With r2SCAN ΔSCF, we obtain for an In atom (with a share of the trapped electrons; neighbours O at 2.09, 2.10 and 2.17 Å; nearest metal In at 3.01 Å; 1.44 Å from the defect) at an O vacancy (charge 0; the missing O was bonded to 3 In; nearest metals In at 1.4 Å, In at 2.1 Å, In at 2.2 Å, In at 3.2 Å and In at 3.6 Å) in amorphous In-Ga-Zn oxide (In:Ga:Zn = 10:1:1) (remark: not checked against measurements; a learned potential made the glass) an In 3d XPS binding energy shift vs. the mean over In atoms in the defect-free film of -0.25 eV.